Computed values

SiF3I adsorbed on Si-terminated C49-TiSi2(021) (axes a < c < b) by rev-vdW-DF2 => max. F-Si bond length (adsorbate) 1.59 Å, internal Si-I bond length of the adsorbate 2.40 Å